Computed values

As1 B2 Ga2 N3 (#25), at p = 1 GPa
functional: HSE06@PBE
calculated E$_g$: 1.6 eV

Bi2 Fe1 O6 Sc1 (#146), under uniaxial strain of +1.5% in the [0001] direction, other dimensions fixed
functional: GGA-PBEsol
remark: not the ground state
largest local spin magnetic moment μ$_{spin}$: 3.682 μB
strain energy per atom: 1.184 meV per atom
uniaxial tensile stress (negative in compression): 1.954 GPa

Co3PdPt2 (P3m1)
functional: EAM (force field)
volume: 13 A^3/atom

Dy6 Eu4 Si17 (#44)
functional: PBE+U
volume: 21 A^3/atom

tungsten(IV) sulfide (WS$_2$), ultrathin sheet
functional: revPBE
frequency of the lowest Γ-point optical mode (negative values denote imaginary frequencies): 286.7 cm-1

Cd2 S1 Se1 (#156)
functional: revPBE
calculated E$_g$: 0.7 eV

K1 Nb1 O6 Sr1 W1 (#216)
functional: PET-OMat-S (machine-learned potential)
volume: 14 A^3/atom

S4 Sn1 Ti1, ultrathin sheet
functional: GGA-PBE
conduction band minimum below the vacuum level: 6.3 eV